At the RPBE on r2SCAN geometries level, dissolved Cu in IrSi (Pnma) (rich limits set by the pure elements or spontaneous vacancies, ignoring other compounds) (remark: the same calculation in r2SCAN missed its lab check; this route is in doubt) shows an Ir-rich equilibrium activation enthalpy of diffusion via V_Ir, with its most stable site as the zero of energy of 4.42 eV and a Si-rich equilibrium activation enthalpy of diffusion via V_Ir, with its most stable site as the zero of energy of 3.10 eV.